formula  method  remark  work of separation of the interface [J m⁻²]
Σ33 [11-2](714) symmetrical tilt grain boundary in body-centered cubic molybdenum  r2SCAN meta-GGA  not checked against measurements  4.44
[1-10] symmetric tilt grain boundary Σ17(223) of body-centred cubic W  RPBE  not checked against measurements  4.63